Simulation summary

- aqueous cleavage of the Si-Si bond of Si(OH)3-SiH2PH2 (a cluster model of phosphorus-doped silicon) by OH⁻, with 3 extra explicit water molecules and 1 M etchant, via an associative route: ωB97M-V/C-PCM//B3LYP-D4 (remark: this method missed its lab check) Gibbs energy barrier at 25 °C (largest rise from the reactants or any minimum reached first) 50.7 kJ/mol, log10 of the Eyring rate per bond in s⁻¹ (25 °C, 1 mol/L of etchant) 3.9
- aqueous cleavage of the Si-C bond of SiF3-CH2F (a cluster model of a low-k film, as made or after a plasma) by water, 3 additional explicit water molecules, pure water, associative pathway, not the lowest one found: ωB97M-V/C-PCM//B3LYP-D4 (remark: this method missed its lab check; rough, as a constrained structure stands in for a saddle) Gibbs energy barrier at 25 °C (largest rise from the reactants or any minimum reached first) 144.4 kJ/mol
- the aqueous oxidation of the Si-Si bond of Si(SiH3)3-SiH3 (a cluster model of silicon) by peracetic acid with HF, 3 further explicit waters, etchant at 1 mol/L, its parts already together, an alternative to the lowest path found, one-step oxidation: ωB97M-V/SMD//B3LYP-D4 (remark: this method missed its lab check; a structure keeps a stray imaginary mode) Gibbs energy barrier at 25 °C (largest rise from the reactants or any minimum reached first) 116.8 kJ/mol
- Si-Si bond cleavage in SiH2(OH)-SiH3 (a cluster model of silicon) by NH2O⁻ in aqueous solution, with 3 extra explicit water molecules and 1 M etchant, via an associative route: ωB97M-V/SMD//B3LYP-D4 (remark: this method missed its lab check) Gibbs energy barrier at 25 °C (largest rise from the reactants or any minimum reached first) 27.2 kJ/mol, log10 of the Eyring rate per bond in s⁻¹ (25 °C, 1 mol/L of etchant) 8.0